First-principles data

Formula  Space group  Theory  Magnetization M [μ_B/atom]
monoclinic MnFe3B4  Pm  r2SCAN meta-GGA  1.00
Fe3Co2Ni7  Amm2  DFT (PBEsol)  1.30